Computed values

the reaction MoO2(acac)2* → MoO(acac)2* + O* on Mo(321) precovered with 5.4 Si per nm², 1.67 nm² cell, acac: acetylacetonate; r²SCAN+rVV10//rev-vdW-DF2 (remark: the same calculation in rev-vdW-DF2 missed its lab check on clean surfaces' barriers); activation barrier from the adsorbed reactant 0.17 eV; energy of the transition state relative to the gas-phase reactant -4.33 eV
Mo2C (molybdenum carbide) [Pbcn], lanthanum diffusion by exchange with a vacancy, replacing molybdenum, paired with a molybdenum vacancy, axes a < c < b, rich limits from the pure elements or spontaneous vacancy formation, competing compounds not considered; optB86b-vdW on r²SCAN geometries (remark: the same calculation in r2SCAN missed its lab check; diffusion in real samples may be far faster); activation energy of diffusion with equilibrium vacancies (Mo-rich) 4.62 eV; activation energy of diffusion with equilibrium vacancies (C-rich) 4.34 eV
ferroelectric orthorhombic HfO2, scandium atom occupying a hafnium lattice site next to a carbon atom occupying an oxygen lattice site, charge 0, spin 1/2, on the O site with 3 Hf at a mean 2.10 Å, about C1 symmetry, nucleus: O with 2 Hf at 2.00 to 2.05 Å and 1 Sc at 2.31 Å, 2.86 Å from the atom with the most spin; PBEsol on HSE06 geometries (remark: this charge is never the stable one; the electron may be partly the host's own); isotropic ¹⁷O hyperfine coupling a -6.33 MHz; axial ¹⁷O hyperfine coupling b (A∥ = a + 2b) -3.92 MHz; quadrupole coupling eQVzz/h of ¹⁷O 0.85 MHz; net spin on the atom (in its Voronoi cell) 0.030 electrons
trisilylamine adsorbed on hydroxylated β-Ga2O3(010), with 5.8 terminal OH and 5.8 bridging OH per nm², coverage 0.73 per nm², intact; HSE06-D3//r²SCAN+rVV10 (remark: not checked against measurements); adsorption energy (negative if bound) -0.86 eV
TiSi (titanium silicide) [Pnma], P_i migration, in the direction of most rapid transport, [010]; RPBE + harmonic transition-state theory on rescaled r²SCAN geometries and vibrations (remark: not checked against measurements; most of the impurity would be trapped at vacancies, so a measured diffusivity would be lower); log10 of the diffusivity in m²/s (100 °C) -25.6; log10 of the diffusivity in m²/s (400 °C) -17.2; log10 of the diffusivity in m²/s (800 °C) -13.3; activation energy of diffusion (Arrhenius slope at 400 °C) 1.40 eV; log10 of the diffusion prefactor D0 in m²/s (400 °C) -6.7
AlN (aluminum nitride), germanium atom occupying an aluminum lattice site next to a beryllium atom occupying an aluminum lattice site, lowest-energy configuration for each charge state; DD-r²SCAN (remark: not checked against measurements); lowest principal value of the elastic dipole (positive if it expands the crystal) (charge 0) -6.0 eV; middle principal value of the elastic dipole (positive if it expands the crystal) (charge 0) -5.6 eV; highest principal value of the elastic dipole (positive if it expands the crystal) (charge 0) -4.8 eV
Nb [Im-3m], substitutional potassium impurity; PBEsol on r²SCAN geometries (remark: not checked against measurements); solution energy (against bulk K) 5.41 eV
4H-SiC [P63mc], Pt on Si's site, 4H polytype, charge -2, spin 1, on the hexagonal site of Si, about C3v symmetry, nucleus: Si with 4 C at 1.80 to 1.90 Å, 3.1 Å from the atom with the most spin, mean of 3 alike; DD-PBE0 on HSE06 geometries (remark: the ground state is unsure); net spin on the atom (in its Voronoi cell) 0.013 electrons
reactant complex (RC) of the oxidative addition NiCl2(g) + SiH2Cl2(g) → Ni(SiH2Cl)Cl3(g), triplet electronic state; ωB97X-D3(BJ); Si-Cl distance (bond that the reaction breaks) 2.10 Å; Si-Cl Mayer bond order (bond that the reaction breaks) 0.94; Ni-Si distance (bond that the reaction forms) 3.52 Å; Ni-Si Mayer bond order (bond that the reaction forms) 0.00; Ni-Cl distance (bond that the reaction forms) 2.39 Å; Ni-Cl Mayer bond order (bond that the reaction forms) 0.41
SiHI2 adsorbed on Si-terminated Mo3Si(110) precovered with 14.8 F per nm², 1.35 nm² cell; rev-vdW-DF2 (remark: the surface itself rearranges; the layer rearranges into a higher form than its reference, and a lower one may exist; the layer has a lower arrangement that the search missed; may include a further rebuilding of the surface); net Bader charge on the adsorbate 0.21 e; work function change on adsorption -0.29 eV; highest harmonic wavenumber of the adsorbate 2166 cm-1
amorphous Ta2O5 with 4.7 OH/nm², reaction O-H* + O-TaCl4* → (O)2TaCl3* + HCl (later ligand exchange; following O-H* + TaCl5 → O-TaCl4* + HCl; the grafted Ta is bonded to one O of the surface; one surface proton has also moved), surface cell area 1.27 nm²; r²SCAN+rVV10 (remark: may be largely strain; one patch of a glass that a learned potential made); length of the new Ta-O bond in the product 1.94 Å
reaction Rh(MeCp)(chd)* → Rh(MeCp)* + chd* on Rh(111) precovered with 7.6 O per nm², 1.57 nm² cell, chd: 1,3-cyclohexadiene; rev-vdW-DF2 (remark: this method missed its lab check on clean surfaces' barriers; the layer has a lower arrangement that the search missed; the search may have missed a lower arrangement of the layer; DFT didn't follow the whole path; it binds differently on the clean surface; the clean surface's value is doubtful); energy of the transition state less that on the clean surface, both relative to the gas -0.04 eV
elementary step CH3OH* → CH3* + OH* on Ir(211) at an F precoverage of 12.8 nm⁻², 1.09 nm² surface supercell; harmonic transition-state theory on r²SCAN+rVV10//rev-vdW-DF2 (remark: the same calculation in rev-vdW-DF2 missed its lab check on clean surfaces' barriers; the barrier may be far too high, as the path may not begin at the reactant's lowest pose); log10 of the forward rate constant in s⁻¹ (200 °C) -5.5; log10 of the forward rate constant in s⁻¹ (300 °C) -2.3; log10 of the forward rate constant in s⁻¹ (400 °C) 0.0
protolytic ligand substitution of TaI5(g) with HN(CH3)2(g) that produces Ta(N(CH3)2)I4(g) and releases HI(g); ωB97M-V//ωB97X-D3(BJ) (remark: this method missed its lab check on transition metals' reaction enthalpies); reaction enthalpy at 298 K -22.9 kJ/mol; Gibbs energy of reaction at 100 °C and 1 bar -20.4 kJ/mol; Gibbs energy of reaction at 200 °C and 1 bar -19.8 kJ/mol; Gibbs energy of reaction at 300 °C and 1 bar -19.4 kJ/mol; Gibbs energy of reaction at 400 °C and 1 bar -19.0 kJ/mol
amorphous phase of Zr2Al2O7, reaction Al-O + HCl → Al-Cl + H-O of one molecule with one Al-O bond, one typical scissile bond of 1.83 Å, first coordination shell of the attacked Al: 4 O, of the leaving O: 3 Al, 1 Zr at 92°, 101° and 110° from the bond; r²SCAN+rVV10 (remark: this method missed its lab check on reaction energies; a learned potential made the glass; other bonds change too; the search is unsure in glasses with a metal; the molecule falls apart with no barrier; the attacked bond doesn't fully break; includes a lasting rearrangement of the glass); reaction energy (from the free gas and the empty glass, negative if favourable) 1.85 eV
bare tetragonal SrTiO3(001), SrO-ended, ordered monolayer of the phosphonic acid C8H19O3P (R-PO(OH)2 → RPO3H* + H*, R = octyl, H* on a surface anion), packing density 4.95 molecules/nm², 3 per supercell; rev-vdW-DF2 (remark: this kind of calculation missed its lab check; such changes were mostly too negative); change in work function on coating (the step in the vacuum level, with no band bending) 1.72 eV
non-crystalline In–Ga–Zn oxide with [In]:[Ga]:[Zn] = 2:1:2, Ga atom (bonded to 4 O; 2.82 Å from the defect) at an O vacancy (charge +2; the missing O was bonded to 2 In, 1 Ga and 1 Zn; nearest metals Zn at 2.0 Å, Ga at 2.5 Å, In at 2.6 Å, In at 2.7 Å and Ga at 2.8 Å); LAK on r²SCAN geometries (remark: such values missed their lab check; a learned potential made the glass); quadrupole coupling C_Q of ⁷¹Ga 14.6 MHz
zinc-blende SiGe [F-43m], P on Ge's site next to a vacancy of Si, an ordered alloy, net spin 1 μB at charge 0 and 2 μB at charge -1; DFT-r2SCAN (remark: the spin is unsure; such values missed their lab check); emission width at 0 K (electron capture at charge 0) 0.08 eV; emission width at 0 K (hole capture at charge -1) 0.03 eV
the transition state of the gas-phase ligand exchange SiH(CH3)3 + GeH4 → SiH2(CH3)2 + GeH3CH3, singlet path; ωB97X-D3(BJ); Ge-C distance (forming bond) 2.23 Å; Ge-C Mayer bond order (forming bond) 0.50
α-Al2O3 [R-3c], silicon atom occupying an aluminum lattice site next to a carbon atom occupying an aluminum lattice site, lowest-energy configuration for each charge state; DFT-HSE06 (remark: not checked against measurements); relaxation volume (charge +1, Fermi level at the valence band top) -4.1 Å³; relaxation volume (charge +1, Fermi level at the conduction band bottom) 4.1 Å³
reaction H2* → 2 H* on Ru/Si-terminated CsCl-type RuSi(110) precovered with 6.2 P per nm², 0.97 nm² surface supercell; harmonic transition-state theory on rev-vdW-DF2 (remark: this method missed its lab check on clean surfaces' barriers); log10 of the forward rate constant in s⁻¹ (200 °C) 3.3; log10 of the forward rate constant in s⁻¹ (300 °C) 4.6; log10 of the forward rate constant in s⁻¹ (400 °C) 5.5; log10 of the backward rate constant in s⁻¹ (300 °C, per site at unit coverages) 6.9; log10 of the reaction probability per collision from the gas (300 °C) -7.0
(001) surface of SnF4, top Sn atom (originally bonded to 6 F) carrying 1 DME (DME = 1,2-dimethoxyethane), surface unit cell of 1.65 nm²; r²SCAN+rVV10; Bader charge of the Sn atom 2.83 e; total Bader charge of the ligands 0.22 e; outward displacement of the Sn atom 0.15 Å; length of the Sn atom's shortest bond to the surface 2.08 Å; number of the Sn atom's remaining bonds to the surface 5
anatase (TiO2), cobalt atom occupying a titanium lattice site, charge +1, spin 1, about Cs symmetry, nucleus: Ti with 6 O at 1.94 to 2.00 Å, 3.01 Å from the atom with the most spin; PBEsol on HSE06 geometries (remark: a lower, rearranged state exists; another electronic state than HSE06's); net spin on the atom (in its Voronoi cell) 0.003 electrons
In2O3 (amorphous), In atom (bonded to 5 O; 3.53 Å from the defect) at an O vacancy holding two H (charge +2; as one H on metal and a hydroxyl; the missing O was bonded to 4 In; nearest metals In at 2.1 Å, In at 2.1 Å, In at 2.4 Å, In at 2.6 Å and In at 3.5 Å); HSE06 on r²SCAN geometries (remark: such values missed their lab check, which had only other elements; a learned potential made the glass); quadrupole coupling C_Q of ¹¹⁵In 254 MHz
WOCl4* dissociation to WCl4* + O* over Si-precovered, Si-terminated tetragonal WSi2(112) (14.5 adatoms/nm²), 1.24 nm² surface supercell; harmonic transition-state theory on r²SCAN+rVV10//rev-vdW-DF2 (remark: the same calculation in rev-vdW-DF2 missed its lab check on clean surfaces' barriers; the surface itself rearranges; an adsorbed state may be short-lived; the layer rearranges into a lower form than its reference; the barrier may be too high, as the path starts above the reactants' lowest state; the saddle has no imaginary mode on a rigid slab; the search may have missed a lower arrangement of the layer; further bonds break past the saddle); log10 of the backward rate constant in s⁻¹ (300 °C, per site at unit coverages) -4.2
the gas-phase ligand exchange SiH2I2 + Al(N(CH3)2)3 → SiH2IN(CH3)2 + Al(N(CH3)2)2I; transition-state theory with Eckart tunneling on ωB97M-V//ωB97X-D3(BJ) (remark: not checked against measurements; overstated, as the saddle lies below the reactants); log10 of the reaction probability per collision (100 °C, high-pressure limit) -5.3; log10 of the reaction probability per collision (200 °C, high-pressure limit) -5.5; log10 of the reaction probability per collision (300 °C, high-pressure limit) -5.7; log10 of the reaction probability per collision (400 °C, high-pressure limit) -5.7
amorphous In-Ga-Zn oxide (In:Ga:Zn = 10:1:1), O atom (bonded to 4 In; 2.83 Å from the defect) at interstitial H (charge +1; as a hydroxyl; nearest metals In at 2.7 Å, In at 2.7 Å, In at 2.9 Å, Zn at 3.1 Å and In at 3.1 Å); DFT-r2SCAN (remark: not checked against measurements; a learned potential made the glass; without the cell's charged background, about 0.2 eV higher per unit of positive charge; with the core hole its sign may differ); initial-state O 1s binding-energy shift (relative to its element's mean in the defect-free film) 0.33 eV; initial-state O 1s binding-energy shift (relative to the same atom without the defect) 0.09 eV
interstitial H near the interface of HfO2 on GaAs(110), 0.2 Å into the GaAs from interface 2, the lower (110) face of GaAs against HfO2, bonded to 1 O at charge +1, bonded to 2 Hf at charge -1, Fermi level at the VBM of GaAs, against H2 molecules; DFT-r2SCAN (remark: one site in one model; its depth differs with its charge; not checked against measurements); formation energy (charge -1) 1.03 eV
Si, substitutional sulfur impurity next to a substitutional indium impurity, charge 0, spin 1/2, about C3v symmetry, nucleus: Si with 3 Si at 2.34 to 2.35 Å and 1 S at 2.39 Å, with the most spin, mean of 3 alike; DFT-HSE06 (remark: probably depends on the cell's size); net spin on the atom (in its Voronoi cell) 0.118 electrons; net s spin on the atom (in its PAW sphere) 0.005 electrons; net p spin on the atom (in its PAW sphere) 0.038 electrons; net d spin on the atom (in its PAW sphere) 0.001 electrons
Si-terminated ZrSi2(021) surface with one Si atom at 0.4 Å depth replaced by Nb, setting with b > a > c, off-site relaxation of Nb; rev-vdW-DF2 (remark: this method missed its lab check on pure metals; metastable, as a structure with a displaced host atom lies lower); substitution energy (Nb taken from solid Nb, Si returned to solid Si) 2.33 eV; segregation energy (from the like site 5.3 Å deep, negative if this site is favored) -0.24 eV
α-cristobalite SiO2(101) with 4.9 single silanols per nm², band of the skeletal bend at N bonded to two C and Hf (mixed with the skeletal bend at Hf bonded to three N and two O; the 2nd highest in wavenumber of 3 such; 2 modes per cell) at the reacting site after the step O-H* + Hf(NEt2)4 → O-Hf(NEt2)3* + HNEt2, 1.6 nm² cell; DFT-PBEsol (remark: such values missed their lab check in r2SCAN+rVV10; the product may have lower forms; less sure, as it couples to atoms that were held); harmonic wavenumber (intensity-weighted mean) 465 cm-1
Mg diffusion along the Σ17 (410)[001] symmetric tilt grain boundary in fcc Cu; DFT-PBEsol (remark: the same calculation in r2SCAN missed its lab check); migration barrier of the pair of substitutional Mg and a vacancy on Cu sites (along [001]) 1.33 eV; migration barrier of the pair of substitutional Mg and a vacancy on Cu sites (along [1-40]) 1.85 eV